crystal & space group & system & method & result & observed \\
\hline
CuTiO3 & P-1 & - & HSEsol, of the electrons alone, at long wavelengths & n 2.291; linear birefringence 0.282 & - \\
Os2B & P63/mmc & - & DFT-r2SCAN & shear modulus of elasticity 214 GPa; Young's modulus 542 GPa & - \\
YbMgB24C4 & Imm2 & - & r2SCANh & E_f -0.24 eV atom⁻¹ & - \\
V2B2N2(BF4)F3 & P-6c2 & temperature: 300 & Boltzmann equation in r2SCAN+U+rVV10 & average phonon linewidth-to-frequency ratio at 300 K from r2SCAN+U+vdW 7.0 % & - \\
MgCd2V2O8 & P21/c & - & DFT-r2SCAN & net magnetic moment μ 0.00 Bohr magnetons per atom & - \\
CsGaBr4 & Pna21 & - & DFT-r2SCAN & cell volume per atom 39.1 A^3/atom & - \\
Y4Cr2NbSbO14 & C2/m & - & r2SCAN+U & fraction of the positive contribution to thermal expansion canceled by modes with negative Grüneisen parameters at 300 K (r2SCAN+U) 0.00 % & - \\
4H-AlN & P63mc & - & DFT-HSE06 & theoretical band gap Eg 5.31 eV & AlN (4H, P63mc): band gap 5.9 eV (film, 298 K, approximate value, epitaxial layer on 4H-SiC, reflectance spectra) \\
(102) NaAlBiSb3 surface & Pnma & - & r2SCAN+rVV10 & surface energy σ 0.58 J/m² & - \\
La4O2NTe2F & C222 & - & DFT-r2SCAN & E_f -2.97 eV atom⁻¹ & - \\
AgTe & Fm-3m & - & r2SCAN+rVV10 & E_f -0.02 eV atom⁻¹ & - \\
ordered Sb2Te0.5Se2.5 & P21/m & - & r2SCAN+rVV10 & net magnetic moment μ 0.00 Bohr magnetons per atom & - \\
ScHSe & P-6m2 & temperature: 300, grain: 20 & DFT-HSE06 & largest eigenvalue of the κl tensor at 300 K (HSE06 + BTE) 19.61 W/(m·K); κL,avg (300 K, isotopically pure, BTE, HSE06) 20.88 W/(m·K); 4-phonon scattering normalised by total scattering for heat-transporting modes at 300 K (phonon Boltzmann equation, HSE06 hybrid DFT) 7.2 %; phonon mean free path at 50% cumulative lattice thermal conductivity at 300 K (BTE, HSE06) 28.3 nm; phonon thermal conductivity along a at 300 K from the BTE with HSE06 force constants 17.48 W/(m·K); lattice contribution to the thermal conductivity along b at 300 K (Boltzmann transport, HSE06 hybrid functional) 17.48 W/(m·K) & - \\
(11-21) Nd2Zn6Ge3 surface & P-62m & - & DFT-r2SCAN & surface energy σ 1.00 J/m² & - \\
TiBeGe & P63/mmc & spin-orbit: if heavy & DFT-r2SCAN & r2SCAN electron-phonon resistivity at 300 K in the lowest-resistivity direction, including any SOC correction 16.59 μΩ cm; resistivity anisotropy ρ_max/ρ_min (r2SCAN, with any spin-orbit correction) 1.18; r2SCAN Ziman electron-phonon resistivity at 77 K, SOC-corrected where applicable 1.71 μΩ cm; (1/ρ)(dρ/dT) of the phonon-limited resistivity at 300 K in r2SCAN with any SOC correction 0.413 % per K; Drude momentum relaxation time of electrons at 300 K in r2SCAN, with any spin-orbit coupling correction included 33.2 fs; unscreened plasma frequency (r2SCAN, spin-orbit corrected where applicable) 2.83 eV & - \\
Bi2SnTe4 & R-3m & - & DFT-r2SCAN & optical dielectric constant 30.59 & - \\